DFT results

| Compound | Space group | Theory | Valence-band separation Ev1 − Ev2 [eV] |
|---|---|---|---|
| CsCl-type FH4N | - | r2SCAN+rVV10 | 0.00 |
| trigonal Cs2NaRhBr6 (cesium sodium rhodium bromide) | P-3m1, No. 164 | r2SCAN+rVV10 | 0.00 |
| tetragonal SrCa2Ti2O7 (strontium calcium titanium oxide) | I4/mmm, No. 139 | r2SCAN meta-GGA | 0.03 |
| orthorhombic TlPaWO6 (thallium protactinium tungsten oxide) | Imma, No. 74 | r2SCAN meta-GGA | 0.15 |
| hexagonal Ca2Li2O7Si2 | P6122, No. 178 | r2SCAN meta-GGA | 0.00 |
| monoclinic NdO6SbSr2 | P21/c, No. 14 | r2SCAN meta-GGA | 0.00 |
| hexagonal KO6ScSe2 | P63mc, No. 186 | r2SCAN meta-GGA | 0.12 |
| cubic Br6Rb2Si | Fm-3m, No. 225 | r2SCAN+rVV10 | 0.00 |